Simulation summary

With r²SCAN, we obtain for Au4Ag3CdIn (Cm, No. 8) a volume of 18 Å³ per atom.
With GGA-PBEsol, we obtain for a (11-20)-oriented slab of LiCeCu2P2 (approximately 8 Å thick) a net magnetic moment of 0.2 μB per atom.